{"formula": "single adatom of Co on Mo(110) with one quarter of its top-layer sites taken by Au", "xc": "r2SCAN+rVV10", "remark": "functionals disagree on its spin; the added element's arrangement is assumed", "closest Mo separation at the diffusion saddle point (lowest-barrier hop) [Å]": 2.37, "elevation above the unadsorbed surface's outermost atom at the activated state of the easiest hop [Å]": 1.67, "Bader charge at the transition state for the most favourable hop [e]": 0.13, "absolute Hirshfeld spin moment of the adatom at the saddle point of the easiest hop [μB]": 2.25}